orthorhombic CaAg<sub>2</sub>GaAl (Imm2, no. 44) by r²SCAN -> Ga quadrupolar coupling constant C<sub>Q</sub> (absolute value) 3.19 MHz, highest zero-field quadrupole resonance frequency of the Ga nuclei 1.76 MHz, EFG tensor eigenvalue V<sub>zz</sub> for Al -0.61 ×10²¹ V/m², aluminum electric field gradient (EFG) asymmetry parameter 0.91, Al quadrupolar coupling constant C<sub>Q</sub> (absolute value) 2.16 MHz, highest zero-field quadrupole resonance frequency of the Al nuclei 0.578 MHz
vacancy-ordered double perovskite K2PdCl6 (Fm-3m) by r²SCAN -> incompressibility 18 GPa
cubic Ba<sub>4</sub>SrPu<sub>3</sub>O<sub>12</sub> (Im-3m, no. 229) by r²SCAN -> size of the spin moment per plutonium atom with spin-orbit interaction included 2.74 Bohr magnetons, net spin moment with SOC 9.52 μB per formula unit
triclinic Ca<sub>4</sub>RuN<sub>4</sub> (P-1, no. 2) by r²SCAN -> band gap pressure coefficient -12.3 meV/GPa, computed dE_g/d ln V 1.19 eV, computed change in the smallest direct energy gap per unit volumetric strain 1.28 eV, bulk modulus 97.1 GPa
monoclinic C<sub>5</sub>H<sub>5</sub>CuIN<sub>3</sub>O (C2/c, no. 15) by r2SCAN+rVV10 shifted to the HSE06 gap -> n<sub>b</sub>(589 nm) 1.87, refractive index n<sub>c</sub> at 589 nm 2.11, refractive index n at 589 nm for polarisation normal to (100) 2.34
monoclinic Bi<sub>2</sub>NiScO<sub>6</sub> (Pc, no. 7) by r2SCAN+U -> largest on-site spin moment (sphere-integrated) 1.70 Bohr magnetons, average spin splitting within 1 eV below the valence band maximum 0.037 eV, splitting between spin-up and spin-down bands averaged over the bottom 1 eV of empty states 0.029 eV, min E(other magnetic orders) − min E(altermagnetic orders) 4.7 meV per magnetic atom
rhombohedral Rb<sub>3</sub>Sr<sub>3</sub>IO<sub>8</sub> (R-3m, no. 166) by r²SCAN -> electron density-of-states effective mass 0.52 m_e, conduction-band effective DOS at 300 K 9.5e+18 per cm³, energy separation between the two lowest conduction bands 3.04 eV, hole effective mass m<sub>h</sub>* 2.1 m_e, hole DOS mass m<sub>dh</sub> 3.5 m_e, 300 K effective density of valence-band states N<sub>V</sub> 1.6e+20 per cm³
tetragonal CaNi<sub>2</sub>GeSi (I4mm, no. 107) by r²SCAN -> enthalpy of formation -0.61 eV/atom
Li4BeN2 (R-3m) by r²SCAN -> B/G 1.44, longitudinal speed of sound 9.20 km/s, shear wave velocity 5.52 km/s, average elastic wave velocity v<sub>m</sub> 6.11 km/s, Debye temperature (Θ<sub>D</sub>) 867 K, minimum lattice thermal conductivity κ<sub>min</sub> 2.6 W/m·K
C20H42S2 (P-1) by HSE -> computed band gap 5.65 eV
monoclinic Y<sub>3</sub>CuTe<sub>2</sub> (C2/m, no. 12) by r2SCAN+rVV10 -> incompressibility 63 GPa
orthorhombic Ru<sub>5</sub>AuAl<sub>6</sub> (Immm, no. 71) by r²SCAN -> Ru 4d partial density of states at the Fermi level per eV per Ru atom 0.53, Au 5d partial density of states at the Fermi level per eV per Au atom 0.070, Al 3p partial density of states at the Fermi level per eV per Al atom 0.11
cubic Cs<sub>2</sub>MnGeCl<sub>6</sub> (Fm-3m, no. 225) by r2SCAN+U+rVV10 -> Cs 5p orbital occupancy per atom 6.0, Cs 5p-band center vs. VBM (occupied states) -7.17 eV, Mn 3d orbital occupancy per atom 5.2, Mn 3d-band center vs. VBM (occupied states) -3.41 eV, Ge 4s orbital occupancy per atom 1.9, Ge 4s-band center vs. VBM (occupied states) -6.00 eV
trigonal BaCaPd<sub>2</sub>Ga<sub>2</sub> (P-3m1, no. 164) by r²SCAN -> absorptive part of the interband relative permittivity at 3 eV 5.1, absorptive part of the interband relative permittivity at 5 eV 4.1
orthorhombic MoRu<sub>3</sub> (Pmm2, no. 25) by r²SCAN -> enthalpy of formation -0.01 eV/atom
tetragonal SnBi<sub>2</sub>As<sub>3</sub> (I4/mmm, no. 139) by r2SCAN+rVV10 -> absorptive part of the interband relative permittivity at 3 eV 5.3, absorptive part of the interband relative permittivity at 5 eV 1.1